DFT results

According to HSE06 on r2SCAN geometries, an O vacancy (charge +1; the missing O was bonded to 1 In and 2 Ga; nearest metals Ga at 1.7 Å, In at 2.0 Å, Ga at 2.4 Å, Zn at 2.7 Å and Ga at 3.6 Å) in amorphous In-Ga-Zn-O (In:Ga:Zn = 1:2:1) (remark: not checked against measurements; a learned potential made the glass; this form is never the stable one in HSE06) has an rms EPR linewidth ΔB_rms (whole pattern, In, Ga and H hyperfine structure) of 145.8 mT, a residual In, Ga and H hyperfine-induced ESR width without the dominant nucleus (SD of the full spectrum about its centre) of 61.3 mT and a spin participation ratio (as a fraction of a cell of about 170 atoms) of 0.045.
At the RPBE on rescaled rev-vdW-DF2 geometries level, one Br atom filling a single Mo vacancy 4.1 Å beneath the Si-terminated (110) facet of Mo3Si (remark: the same calculation in rev-vdW-DF2 missed its lab check on pure metals) shows a reaction energy for substituting Br for Mo, consuming HBr(g) and yielding ½ H2(g) and Mo(s) of 5.21 eV.
At the HSE06 (relaxed in HSE06) level, F_O in amorphous In-Ga-Zn-O (In:Ga:Zn = 2:1:2) (O site originally coordinated by two Ga (1.78, 1.91 Å) and one In (2.15 Å), Fermi level at the CBM, referenced to ½F2 and ½O2) (remark: a learned potential made the glass; not checked against measurements; one site in one model; the glass itself moved as HSE06 relaxed it) shows a defect formation energy, q = +1 of -1.08 eV and a defect formation energy, q = -1 of 1.21 eV.
At the r²SCAN level, vacancy-compensated Mg-doped Pca2₁ HfO2, Mg on 3.12% of cation sites and vacancies on 1.56% of O sites (ε = +1% (biaxial), (111) film, Hf31MgO63 SQS supercell, uniform P reversal, oxygen moving across the cation planes via a Pbcm structure) (remark: the same calculation in r2SCAN+rVV10 missed its lab check; real films switch at far lower fields) shows an intrinsic coercive field from the maximum slope of the switching path, forward of 19.2 MV/cm and an Ec (intrinsic, max. path slope, backward) of 18.3 MV/cm.
According to HSE06 on r2SCAN geometries, an O vacancy (charge +1; the missing O was bonded to 1 In, 1 Ga and 1 Zn; nearest metals Ga at 2.0 Å, Zn at 2.2 Å, In at 2.3 Å, In at 2.9 Å and Zn at 3.2 Å) in amorphous In-Ga-Zn oxide (In:Ga:Zn = 2:1:3) (remark: not checked against measurements; a learned potential made the glass; this form is never the stable one in HSE06) has an rms EPR linewidth ΔB_rms (whole pattern, In, Ga and H hyperfine structure) of 66.7 mT, a residual In, Ga and H hyperfine-induced ESR width without the dominant nucleus (SD of the full spectrum about its centre) of 25.1 mT and a spin participation ratio (as a fraction of a cell of about 160 atoms) of 0.043.
According to HSE, interstitial Ti in diamond cubic Si [Fd-3m] (in its lowest form at each charge) has an ε(+2/+1) − E_VBM at ΔV/V = -1.5% (hydrostatic) of 0.109 eV, an ε(+2/+1) − E_VBM at ΔV/V = +1.5% (hydrostatic) of 0.146 eV, a (+2/+1) transition level above the valence band maximum under -2% biaxial (001) in-plane strain, for the lowest-energy orientation of 0.007 eV, a defect level E(+2/+1) − Ev in the most stable orientation, uniaxially stressed along [110] to -1% strain of 0.048 eV and a defect level E(+2/+1) − Ev in the most stable orientation, uniaxially stressed along [110] to +1% strain of 0.098 eV.
At the HSE level, a C-for-O substitution in beta-Ga2O3 [C2/m, monoclinic] (3-fold Ga-coordinated O site, mean distance 1.87 Å, total magnetic moment 0 μB for q = 0 and 1 μB for q = -1) shows a mass-weighted atomic displacement between the relaxed 0 and -1 charge states of 4.06 amu^½ Å and a max. atomic displacement, 0/-1 of 0.62 Å.
According to optB88-vdW//rev-vdW-DF2, CH3CH2C(O)CCHC/Mo(110) (remark: the same calculation in rev-vdW-DF2 missed its lab check) has a ΔE_form with CH4, H2O and H2 gases as the energy reference of 3.86 eV.
According to DD-r2SCAN, a H–P defect pair (H_i–P_Si) in 4H-CSi (at the h site of Si, total magnetic moment 1 μ_B for q = +1 and 0 μ_B for q = 0, metastable configuration for q = 0) (remark: one charge is never the lowest (negative U); such values missed their lab check) has a vertical PL energy, conduction band electron captured by the defect at q = +1 of 1.36 eV, a vertical optical ionization energy, electron to the conduction band, initial charge state 0 of 2.49 eV, a vertical luminescence energy for valence-band hole capture, initial defect charge 0 of 1.01 eV and a vertical optical transition energy for hole ionization at q = +1 of 2.14 eV.
At the a collision-limit estimate on r2SCAN-D4//PBE0-D3(BJ) level, the gas-phase reaction WF4(OH)2 → WF4(OH) + OH (remark: not checked against measurements) shows a log10 of the upper limit to the high-pressure-limit rate constant (s⁻¹) at 200 °C of -25.3, a log10 of the upper limit to the high-pressure-limit rate constant (s⁻¹) at 300 °C of -17.7 and a log10 of the upper limit to the high-pressure-limit rate constant (s⁻¹) at 400 °C of -12.5.
At the RPBE//rev-vdW-DF2 level, the reaction AlCpI* → Al(Cp)* + I* on Al-terminated Al3Ta(110) shows a forward barrier Ea,fwd, referenced to the adsorbed reactant of 0.18 eV.
At the ωB97M-V//ωB97X-D3(BJ) level, the gas-phase dissociation RuO2I2⁻ → RuOI2⁻ + O (remark: not checked against measurements; unsure, as CCSD(T) disagrees) shows an energy of dissociation at 0 K of 3.96 eV.
According to transition-state theory on r2SCAN+rVV10, the reaction [C5H13O2Si]* + Mo(PhEt)2 → [C5H13O2Si]Mo(PhEt)* + PhEt (Mo(PhEt)2 = bis(ethylbenzene)molybdenum) at a full inhibitor layer of trimethoxy(propyl)silane (bound by Si(nPr)(OMe)3 + H* → SiC5H13O2* + CH4O; 2.8 per nm²), less one molecule per cell, on amorphous SiO2 with 4.1×10¹⁴ OH/cm² (supercell area 1.45 nm², p_gas = 10 Pa) (remark: not checked against measurements; from a constrained structure, not a true saddle; one patch of a glass that a learned potential made; the constraint may raise the top; the slab has a lower form; with estimated vibrations) has a log₁₀ of the Arrhenius prefactor for the surface reaction starting from the adsorbed state, in s⁻¹, at 250 °C of 12.7 and a decadic logarithm of the rate coefficient in s⁻¹ for reaction out of the adsorbed state at 250 °C of -14.5.
At the r2SCAN with HSE06 band edges level, an As-for-Se substitution in sphalerite SeZn (using elemental reference phases for the atomic chemical potentials) (remark: not checked against measurements) shows a formation energy with the Fermi level at midgap of 1.78 eV and a thermodynamically stable charge state at EF = E_VBM + Eg/2 of -1 e.
At the r2SCAN-D4/SMD//B3LYP-D4 with no outer waters level, the binding of neutral C6H6O2 to [Sn(OH)4(H2O)2] in water yielding [Sn(C6H4O2)(OH)2(H2O)2] and 2 H2O (ligand, in any protonation state: catecholate) (remark: not checked against measurements, and ωB97M-V/SMD's mean absolute error on binding constants is 8.1 log units) shows a log10 equilibrium constant (25 °C) of 5.3.
According to r2SCAN+rVV10, Mo(C6H6)2 adsorbed on amorphous WO3 surface bearing 4.1 OH groups per square nanometer, a model of the native oxide on W metal (slab cell with a surface area of 1.46 nm²) (remark: not checked against measurements; a structure isn't fully relaxed; an electron probably moves on adsorption; may be too low, as electrons probably enter the slab's coarsely sampled conduction band; one patch of a glass that a learned potential made; the adsorbed molecule is an ion) has a molecular adsorption energy (negative if bound) of -1.50 eV.
At the r²SCAN level, the (-111) twin boundary in m-HfO2 (remark: not checked against measurements) shows a work of separation of 1.58 J/m².
At the transition-state theory on optB88-vdW//r2SCAN+rVV10 (no better than guessing on published processes) level, the initial uptake of bis(cyclopentadienyl)dihydridomolybdenum with no inhibitor on bare Mo(110) vs. AlN(0001) with θ(NH2) = 0.75 and θ(NH3) = 0.25 per top Al atom (10 Pa precursor partial pressure) (remark: r2SCAN+rVV10 missed its lab check on sticking probabilities; first steps on ideal surfaces, not a film's selectivity; this approach missed its lab check on selectivity; uptake on Mo(110) may be too high) shows a log10(R_Mo(110)/R_AlN) for uptake at 150 °C of 32.1, a log10(R_Mo(110)/R_AlN) for uptake at 250 °C of 26.8 and a log10(R_Mo(110)/R_AlN) for uptake at 350 °C of 23.2.
According to LAK on r2SCAN geometries, an O atom (bonded to 3 Ga; 3.17 Å from the defect) at interstitial H (charge -1; as H on metal; nearest metals Zn at 1.7 Å, In at 1.9 Å, Zn at 2.7 Å, In at 2.9 Å and Ga at 3.3 Å) in amorphous InGaZnO4 (remark: such values missed their lab check; a learned potential made the glass; usually not the lowest form at this charge; includes a lasting rearrangement of the glass) has a ¹⁷O QCC (C_Q) of 4.51 MHz.
At the TASK level, O vacancy with 2 added H atoms near the amorphous Al2O3/amorphous InGa3Zn2O8 interface (d_int = 5.2 Å (in a-Al2O3, from interface #1)) (remark: one site in one model; one charge is only metastable; the same calculation in HSE06 missed its lab check) shows a Fermi level above the amorphous InGa3Zn2O8 VBM at which charge states +2 and +1 have equal formation energy of 4.97 eV and a Fermi level above the amorphous InGa3Zn2O8 VBM at which charge states +2 and 0 have equal formation energy of 2.97 eV.
At the r2SCAN+rVV10 level, wurtzite AlN alloyed with Ca and Si at 16.7% and 16.7% of the cation sites, respectively (fully relaxed, single Al32Ca8Si8N48 SQS) (remark: not checked against measurements) shows a lattice parameter a of 3.181 Å and a c-axis lattice parameter of 5.078 Å.
At the r2SCAN + transition-state theory with r2SCAN vibrations level, the Ta vacancy at the Si-terminated Ta2Si(211) surface (CuAl2 structure) (unreconstructed surface) (remark: this method missed its lab check on pure metals' adatoms; may include the magnetism of the slab's underside; uses lower magnetic states in which it wasn't relaxed; another, rearranged cut of this plane is lower; this ideal face wouldn't be stable in equilibrium) shows a log₁₀(D∥ / cm² s⁻¹) of the defect at 300 °C, parallel to [-111] of -17.0.
At the RPBE//r2SCAN+rVV10 level, the reaction Zn(CH3)* + F* + Al(CH3)3(g) → Zn(CH3)2* + AlF(CH3)2(g) at a top Zn atom (originally bonded to 4 F and 1 O) on fluorinated wurtzite ZnO(10-10) with 11.9 F/nm² (A = 1.34 nm² per surface cell) (remark: not checked against measurements; a state may be metastable; the surface is metastable, as it has a lower form) shows a ΔE of ligand uptake of -0.17 eV.
At the ωB97X-D3(BJ) level, gaseous Zr(SH)4⁺ (doublet, cation of: tetrakis(sulfanyl)zirconium) shows a shortest center-to-ligand Zr-S distance of 2.363 Å, a longest Zr–S distance from the central atom to a ligand of 2.478 Å, a θ_min(S–Zr–S) of 71 degrees and a maximum S–Zr–S valence angle of 121 degrees.